According to GGA-PBEsol, the (10-10) surface of InGeO3 [P-31m] (film thickness 4.6 Å) has a γ_surf of 1.01 J/m2.
At the HSE06 level, the (10-10) surface of Ca3AuIn3Ge2 [P-62m] (film thickness 19.0 Å) (remark: doubtful: it includes the strain energy of another functional's geometry) shows a γ_surf of 0.84 J/m2.
At the LDA level, the (10-10) surface of Ag5Cu4 [P31m] (film thickness 12.4 Å) (remark: doubtful: it includes the strain energy of another functional's geometry) shows a γ_surf of 1.39 J/m2.
At the PBEsol+SOC level, the (001) surface of CoPd2 [Immm] (film thickness 16.2 Å) shows a γ_surf of 2.09 J/m2.